Calculated properties

* RbTiF5 (space group C2/m): DFT (r2SCAN) electronic part of the relative permittivity (εel) 2.31, lowest zone-center optical phonon frequency 69 cm^-1, wavenumber of the highest vibrational mode at the Brillouin zone center with TO–LO splitting 753 cm^-1, lowest polar phonon frequency 69 cm^-1, birefringence in the static limit 4.09